Simulation summary

Task: estimate the PBEsol result for a freestanding sheet of Bi2Sb2SeTe5 (remark: doubtful).
Answer: ionization energy 5.09 eV